Relaxed structures from a DFT study of a Si dangling bond (backed by two Si and one Ge) near the interface of HfO2/SiO2 on Si0.5Ge0.5(001) strained to Si

They can include metastable forms and reference structures, such as a clean host or a free molecule. Learned potentials proposed many of the starting structures, and made any amorphous part.

A reaction's end (Ge40H4Hf33O130Si82), relaxed in HSE06:
289
Lattice="10.8885 0 0 0 10.8885 0 1.0953 -0.3708 38.3968" pbc="T T T"
O 2.847 2.728 0.026
O 8.312 8.111 0.075
Si 4.031 3.841 0.175
Si 1.968 7.046 0.246
Si 9.461 9.255 0.152
Si 4.03 9.429 0.24
Si 1.597 1.72 0.281
Si 7.477 1.794 0.444
Si 7.211 6.958 0.356
Si 9.105 3.6 0.456
Si 0.2 8.092 1.448
Si 2.831 0.08 1.509
Ge 5.596 8.213 1.538
Si 8.472 0.027 1.576
Si 5.64 2.734 1.558
Si 3.02 5.475 1.578
Ge 0.067 2.78 1.681
Si 8.302 5.399 1.691
Si 4.248 1.368 2.922
Si 9.758 6.776 2.943
Ge 1.536 9.502 2.892
Ge 7.01 9.589 2.95
Ge 1.545 4.185 2.98
Ge 4.311 6.825 3.034
Ge 9.745 1.303 3.115
Ge 6.922 4.077 3.074
Si 2.909 2.734 4.308
Si 8.38 8.156 4.297
Si 5.578 0.012 4.35
Si 8.354 2.723 4.422
Si 0.163 5.477 4.412
Si 2.919 8.212 4.36
Ge 5.627 5.473 4.505
Ge 0.253 10.824 4.458
Ge 6.974 1.346 5.763
Ge 1.609 1.4 5.808
Ge 4.18 4.079 5.804
Si 9.716 4.086 5.793
Ge 1.565 6.835 5.761
Ge 7.063 6.866 5.829
Si 4.267 9.541 5.779
Ge 9.667 9.49 5.795
Si 2.95 0.011 7.194
Si 8.35 0.016 7.174
Ge 5.611 2.727 7.186
Si 11.052 2.724 7.187
Si 8.393 5.44 7.199
Si 2.895 5.494 7.198
Si 5.611 8.189 7.191
Ge 11.069 8.152 7.215
Ge 4.263 1.374 8.636
Si 9.692 1.357 8.567
Ge 1.549 4.105 8.572
Ge 6.994 4.105 8.601
Si 4.27 6.81 8.581
Ge 7.018 9.536 8.584
Ge 1.564 9.554 8.602
Ge 9.695 6.797 8.651
Ge 5.676 0.021 10.036
Si 10.999 -0.019 9.96
Si 8.341 2.693 9.968
Si 2.943 2.808 9.992
Si 5.592 5.45 9.989
Si 2.946 8.171 9.972
Si 8.355 8.196 10.031
Ge 11.081 5.431 10.06
Ge 1.543 1.369 11.231
Si 4.296 4.117 11.442
Ge 9.621 4.063 11.408
Ge 6.968 6.806 11.384
Ge 1.592 6.854 11.423
Ge 4.299 9.513 11.409
Si 9.684 9.541 11.438
Ge 7.035 1.389 11.498
Si 2.924 0.088 12.638
Ge 11.043 2.634 12.702
Si 2.979 5.513 12.816
Si 8.299 5.468 12.809
Si 11.052 8.188 12.795
Si 8.338 -0.055 12.908
Si 5.617 2.747 12.869
Ge 5.668 8.169 12.906
Ge 1.551 4.075 14.004
Ge 1.616 9.608 14.029
Si 4.241 1.314 14.146
Si 9.688 6.822 14.153
Ge 9.742 1.282 14.254
Ge 6.961 4.124 14.301
Ge 4.209 6.878 14.377
Ge 7.032 9.518 14.469
Si 10.89 5.22 15.332
Si 2.637 2.511 15.363
Si 0.548 0.192 15.508
Si 8.695 2.979 15.482
Si 3.269 8.794 15.519
Si 5.055 10.44 15.499
Si 5.849 5.771 15.652
Si 8.261 7.831 15.763
O 1.565 1.403 15.902
O 9.807 4.109 15.925
O 7.058 6.779 16.071
H 0.744 5.865 16.435
O 3.088 3.297 16.712
O 8.159 2.224 16.824
H 5.295 0.03 16.891
O 11.222 10.278 16.921
O 2.509 8.693 16.997
O 5.145 5.408 17.069
O 8.957 8.06 17.241
Si 1.31 9.375 17.869
Si 7.88 2.725 18.334
Si 2.609 3.369 18.256
O 6.492 3.551 18.262
O 10.069 5.911 18.326
O 1.093 3.98 18.372
Si 5.327 4.646 18.468
Si 9.823 7.5 18.506
O 11.256 8.244 18.533
O 9.253 3.474 18.799
O 2.682 1.89 18.876
O 3.837 4.196 18.948
Si 10.533 4.488 18.962
O 1.989 10.253 19.043
O 7.497 1.496 19.283
O 5.942 5.577 19.639
Si 2.088 0.765 19.852
O 9.046 7.757 19.936
O 0.588 1.276 20.222
O 6.691 10.08 20.3
O 10.751 4.712 20.535
Si 7.559 0.55 20.575
O 9.151 0.261 20.774
Si 6.404 5.191 21.144
O 2.96 0.61 21.195
Si 10.412 1.036 21.386
O 7.847 4.538 21.409
Si 9.227 7.992 21.535
Hf 6.025 8.803 21.625
O 5.304 4.164 21.78
O 6.402 6.665 21.84
O 10.391 8.945 21.928
O 7.096 1.216 21.963
O 3.28 5.772 22.002
Hf 9.741 4.471 22.148
O 10.056 2.419 22.229
O 4.18 8.241 22.209
O 9.341 6.578 22.381
O 7.884 8.564 22.356
O 2.874 3.164 22.512
Si 3.912 4.382 22.533
O 1.587 7.713 22.48
O 11.062 0.283 22.665
Si 3.047 7.201 22.702
O 5.444 10.267 22.905
Hf 3.162 1.049 23.11
O 11.302 4.815 23.476
Hf 0.724 9.243 23.453
O 2.62 9.971 23.608
Hf 7.609 6.646 23.652
Hf 6.605 0.859 23.853
O 4.918 1.949 23.904
O 1.607 1.829 24.05
O 3.866 4.616 24.185
O 6.498 5.023 24.156
Hf 10.461 1.552 24.281
O 8.43 1.995 24.332
O 8.881 4.878 24.27
O 3.379 7.225 24.373
O 5.91 7.621 24.374
Hf 1.868 3.84 24.505
Hf 4.472 9.205 24.454
O 11.489 7.838 24.987
Hf 10.453 6.042 25.058
O 8.758 7.451 25.109
O 10.665 10.62 25.063
O 6.246 10.167 25.222
Hf 7.526 3.62 25.343
Hf 5.071 5.932 25.32
O 3.738 0.343 25.393
O 11.029 3.076 25.588
O 1.403 5.494 25.783
O 6.601 1.688 25.856
Hf 4.565 2.2 26.037
O 2.74 3.014 26.22
O 5.612 4.019 26.261
Hf 2.184 7.326 26.338
O 3.736 8.785 26.353
O 6.727 6.278 26.658
O 3.782 6.038 26.837
O 8.636 9.775 26.849
O 9.815 6.005 26.933
Hf 6.853 -0.237 27.083
Hf 8.33 7.588 27.11
Hf 10.556 10.435 27.116
O 1.485 0.78 27.184
O 8.014 3.762 27.238
O 1.309 9.128 27.2
Hf 3.047 10.479 27.239
O 9.958 1.463 27.371
Hf 0.965 2.718 27.488
O 4.721 0.905 27.674
O 6.535 8.83 27.889
Hf 6.539 4.925 28.225
O 10.003 7.94 28.349
O 1.97 6.908 28.394
O 7.29 1.147 28.51
O 10.415 3.921 28.529
O 2.27 3.792 28.646
Hf 8.902 2.505 28.707
O 4.938 3.685 28.795
Hf 3.406 5.476 28.819
O 8.054 6.18 28.873
Hf 9.986 5.864 29.074
O 5.247 6.403 29.172
O 2.8 9.724 29.201
O 10.651 10.334 29.196
Hf 0.86 8.516 29.305
Hf 5.626 1.889 29.531
O 0.952 1.874 29.685
O 7.327 3.471 29.737
Hf 5.8 8.339 29.718
O 5.436 10.489 29.975
O 3.761 1.513 30.225
O 11.094 6.941 30.439
Hf 2.388 2.976 30.528
O 9.298 1.876 30.594
O 2.927 5.111 30.702
O 7.41 8.217 30.703
Hf 3.641 10.372 30.849
Hf 10.923 0.49 30.909
O 9.573 4.651 31.083
O 4.445 8.487 31.221
O 0.93 9.361 31.212
O 5.884 2.501 31.573
Hf 7.96 3.243 31.727
O 1.977 0.849 31.927
O 1.097 3.691 31.986
Si 10.616 4.496 32.294
Si 7.747 8.41 32.268
O 3.541 3.391 32.388
O 7.108 4.923 32.42
O 9.205 7.848 32.526
Hf 11.193 7.867 32.472
O 9.911 0.1 32.602
O 2.431 7.217 32.587
O 7.499 9.954 32.648
Si 4.859 2.603 32.842
Hf 2.549 5.191 32.783
O 11.274 5.812 32.94
O 7.845 1.707 32.957
O 3.248 9.843 33.022
O 6.542 7.592 33.085
O 4.281 1.123 33.205
Si 8.443 0.249 33.252
Si 2.774 0.475 33.315
O 4.767 5.956 33.272
Hf 4.092 7.956 33.286
O 9.814 3.578 33.401
Si 6.414 5.943 33.425
O 5.453 3.312 34.184
O 11.213 8.71 34.268
O 1.95 0.778 34.631
O 2.476 5.211 34.743
O 7.22 5.846 34.839
O 8.296 0.067 34.873
Si 10.02 3.425 35.061
O 3.456 7.621 35.143
O 11.54 2.87 35.417
O 8.823 2.5 35.585
O 9.669 4.903 35.592
O 9.296 7.453 35.587
O 3.513 2.522 35.665
Si 5.136 2.784 35.71
Si 10.788 8.131 35.703
O 6.226 1.562 35.831
Si 1.985 1.937 35.772
Si 8.523 6.048 35.799
Si 2.482 6.459 35.764
Si 7.837 1.239 35.882
O 11.866 6.983 36.057
O 5.466 3.769 36.968
O 10.84 9.2 36.956
O 1.903 1.225 37.223
O 2.902 5.889 37.228
O 7.913 5.955 37.299
O 8.154 0.785 37.387
H 5.726 9.608 37.392
H 10.663 3.642 37.516
O 3.998 7.948 38.229

A reaction's end (Ge40H4Hf33O130Si82), relaxed in HSE06:
289
Lattice="10.8885 0 0 0 10.8885 0 1.0953 -0.3708 38.3968" pbc="T T T"
O 2.862 2.712 0.022
O 8.329 8.092 0.075
Si 4.042 3.828 0.172
Si 1.981 7.034 0.244
Si 9.472 9.242 0.151
Si 4.047 9.413 0.234
Si 1.61 1.706 0.276
Si 7.489 1.779 0.439
Si 7.223 6.943 0.355
Si 9.12 3.585 0.451
Si 0.215 8.078 1.442
Si 2.845 0.064 1.5
Ge 5.611 8.197 1.536
Si 8.484 0.013 1.573
Si 5.654 2.721 1.552
Si 3.033 5.461 1.574
Ge 0.081 2.765 1.677
Si 8.316 5.382 1.686
Si 4.266 1.349 2.912
Si 9.775 6.758 2.935
Ge 1.554 9.485 2.885
Ge 7.027 9.572 2.945
Ge 1.561 4.168 2.974
Ge 4.328 6.807 3.03
Ge 9.762 1.285 3.11
Ge 6.939 4.058 3.068
Si 5.593 -0.008 4.342
Si 2.928 2.716 4.296
Si 8.399 8.138 4.289
Si 8.371 2.704 4.416
Si 0.18 5.459 4.405
Si 2.935 8.194 4.353
Ge 5.646 5.454 4.499
Ge 0.271 10.806 4.452
Ge 6.99 1.323 5.753
Ge 1.636 1.378 5.796
Ge 4.196 4.059 5.796
Si 9.737 4.065 5.785
Ge 1.583 6.816 5.753
Ge 7.085 6.845 5.821
Si 4.287 9.518 5.772
Ge 9.686 9.469 5.787
Si 2.973 -0.012 7.187
Si 8.364 -0.008 7.164
Ge 5.626 2.702 7.172
Si 11.08 2.701 7.169
Si 8.416 5.42 7.19
Si 2.915 5.478 7.189
Ge 11.088 8.132 7.208
Si 5.632 8.164 7.183
Si 9.723 1.332 8.54
Ge 4.289 1.348 8.631
Ge 1.57 4.084 8.558
Ge 7.009 4.081 8.579
Si 4.292 6.786 8.577
Ge 9.716 6.778 8.645
Ge 1.586 9.531 8.594
Ge 7.037 9.508 8.577
Si 11.011 -0.049 9.947
Si 8.377 2.675 9.925
Ge 5.702 -0.006 10.033
Si 2.965 2.788 9.976
Si 5.613 5.417 9.979
Ge 11.108 5.411 10.048
Si 2.973 8.155 9.966
Si 8.372 8.168 10.028
Ge 1.552 1.356 11.203
Si 4.329 4.07 11.437
Ge 9.625 4.053 11.381
Ge 1.629 6.823 11.412
Ge 6.975 6.78 11.375
Ge 4.327 9.489 11.417
Si 9.71 9.507 11.437
Ge 7.118 1.346 11.457
Si 2.9 0.061 12.62
Ge 11.022 2.596 12.664
Si 5.699 2.689 12.82
Si 8.307 5.447 12.8
Si 3.046 5.508 12.808
Si 11.08 8.15 12.783
Si 8.362 -0.103 12.922
Ge 5.696 8.147 12.915
Ge 1.486 4.128 13.903
Si 4.526 0.996 13.999
Ge 1.647 9.553 14.025
Si 9.67 6.834 14.147
Ge 9.757 1.268 14.259
Ge 6.973 4.097 14.297
Ge 4.217 6.891 14.398
Ge 6.974 9.544 14.492
H 3.86 2.28 14.837
Si 10.871 5.241 15.32
Si 2.472 2.691 15.417
Si 0.592 0.168 15.464
Si 8.71 2.97 15.488
Si 3.354 8.86 15.531
Si 5.857 5.761 15.645
O 1.71 1.334 15.788
Si 8.241 7.859 15.754
Si 5.135 10.513 15.796
O 9.836 4.092 15.921
O 7.08 6.752 16.063
H 0.776 5.836 16.415
O 8.177 2.239 16.84
O 2.931 3.426 16.759
O 11.264 10.331 16.913
O 2.514 8.7 16.977
O 5.15 5.385 17.061
O 8.943 8.097 17.232
Si 1.333 9.396 17.852
Si 7.869 2.736 18.345
Si 2.563 3.429 18.335
O 6.464 3.531 18.276
O 10.051 5.954 18.315
O 1.054 4.024 18.465
Si 5.324 4.65 18.476
Si 9.812 7.546 18.497
O 11.248 8.287 18.515
O 9.216 3.525 18.822
O 2.657 1.928 18.888
O 3.829 4.228 18.975
Si 10.483 4.547 19
O 2.01 10.27 19.034
O 7.515 1.503 19.295
O 5.952 5.584 19.637
Si 2.085 0.776 19.852
O 9.045 7.792 19.937
O 0.577 1.267 20.219
O 6.681 10.093 20.306
Si 7.554 0.556 20.584
O 10.693 4.793 20.566
O 9.143 0.257 20.797
O 2.956 0.629 21.195
Si 6.388 5.203 21.152
Si 10.408 1.039 21.391
O 7.823 4.542 21.436
Si 9.212 8.007 21.54
Hf 6.009 8.817 21.625
O 5.281 4.177 21.776
O 6.382 6.678 21.843
O 10.373 8.957 21.95
O 7.086 1.228 21.967
O 3.261 5.785 22.006
O 10.055 2.428 22.226
Hf 9.71 4.477 22.179
O 4.166 8.254 22.219
O 9.317 6.593 22.388
O 7.864 8.577 22.359
O 2.855 3.177 22.514
Si 3.893 4.395 22.536
O 1.572 7.726 22.488
O 11.066 0.295 22.671
Si 3.032 7.213 22.709
O 5.43 10.28 22.908
Hf 3.151 1.06 23.113
O 11.288 4.825 23.489
Hf 0.714 9.255 23.464
O 2.61 9.983 23.613
Hf 7.593 6.663 23.657
Hf 6.594 0.87 23.855
O 4.905 1.959 23.907
O 1.6 1.839 24.06
O 3.852 4.627 24.188
O 6.486 5.034 24.158
Hf 10.454 1.562 24.285
O 8.423 2.011 24.331
O 8.868 4.892 24.279
O 3.365 7.235 24.38
O 5.897 7.632 24.383
Hf 1.856 3.85 24.513
Hf 4.461 9.217 24.458
O 11.48 7.848 24.997
Hf 10.443 6.055 25.066
O 8.747 7.462 25.116
O 10.654 10.63 25.067
O 6.24 10.176 25.223
Hf 7.513 3.63 25.348
Hf 5.06 5.94 25.324
O 3.731 0.349 25.4
O 11.02 3.082 25.595
O 1.392 5.504 25.793
O 6.592 1.698 25.857
Hf 4.555 2.206 26.041
O 2.731 3.023 26.225
O 5.601 4.027 26.263
Hf 2.176 7.335 26.343
O 3.729 8.793 26.359
O 6.719 6.282 26.661
O 3.773 6.045 26.841
O 9.803 6.011 26.939
O 8.629 9.782 26.855
Hf 6.844 -0.232 27.085
Hf 8.32 7.596 27.116
Hf 10.548 10.441 27.121
O 1.478 0.786 27.187
O 8.005 3.767 27.242
O 1.301 9.135 27.206
Hf 3.04 10.485 27.245
O 9.951 1.469 27.376
Hf 0.957 2.723 27.493
O 4.715 0.91 27.678
O 6.528 8.833 27.89
Hf 6.531 4.93 28.229
O 1.964 6.915 28.4
O 9.994 7.945 28.355
O 7.284 1.152 28.511
O 10.407 3.926 28.532
Hf 8.894 2.51 28.71
O 2.263 3.798 28.65
O 4.931 3.688 28.797
Hf 3.398 5.482 28.822
O 8.044 6.185 28.879
Hf 9.976 5.869 29.079
O 5.239 6.406 29.175
O 2.793 9.729 29.206
O 10.645 10.339 29.2
Hf 0.852 8.52 29.309
Hf 5.621 1.893 29.532
O 0.948 1.878 29.687
O 7.32 3.475 29.741
Hf 5.796 8.341 29.721
O 5.432 10.49 29.976
O 3.757 1.515 30.227
O 11.087 6.943 30.443
Hf 2.385 2.978 30.529
O 9.292 1.879 30.596
O 2.925 5.112 30.706
O 7.405 8.216 30.706
Hf 10.919 0.493 30.912
Hf 3.639 10.374 30.852
O 9.567 4.652 31.086
O 4.441 8.488 31.223
O 0.922 9.363 31.216
O 5.88 2.501 31.574
Hf 7.955 3.243 31.73
O 1.973 0.849 31.928
O 1.093 3.691 31.987
Si 10.612 4.495 32.297
Si 7.742 8.41 32.27
O 3.537 3.391 32.391
O 7.105 4.924 32.422
O 9.2 7.849 32.53
Hf 11.188 7.866 32.474
O 9.906 0.101 32.603
O 2.428 7.217 32.588
O 7.494 9.955 32.645
Si 4.856 2.602 32.843
Hf 2.544 5.19 32.784
O 11.27 5.811 32.943
O 7.84 1.707 32.961
O 3.244 9.842 33.023
O 6.538 7.593 33.089
O 4.278 1.121 33.204
Si 8.438 0.249 33.251
Si 2.771 0.474 33.316
O 4.765 5.956 33.275
Hf 4.089 7.955 33.288
O 9.813 3.574 33.402
Si 6.412 5.943 33.428
O 5.453 3.309 34.183
O 11.214 8.707 34.27
O 1.948 0.775 34.632
O 2.474 5.207 34.743
O 7.219 5.845 34.841
O 8.293 0.061 34.871
Si 10.02 3.42 35.061
O 3.454 7.618 35.144
O 11.541 2.866 35.418
O 8.825 2.493 35.587
O 9.67 4.898 35.592
O 9.296 7.448 35.588
O 3.514 2.519 35.665
Si 5.138 2.779 35.709
Si 10.789 8.126 35.704
O 6.227 1.557 35.831
Si 1.987 1.934 35.773
Si 8.524 6.043 35.799
Si 2.482 6.454 35.765
Si 7.838 1.233 35.881
O 11.866 6.978 36.06
O 5.471 3.764 36.966
O 10.843 9.195 36.956
O 1.909 1.218 37.222
O 2.904 5.879 37.226
O 7.917 5.945 37.299
O 8.158 0.772 37.384
H 5.749 9.587 37.388
H 10.68 3.63 37.513
O 4.017 7.93 38.223
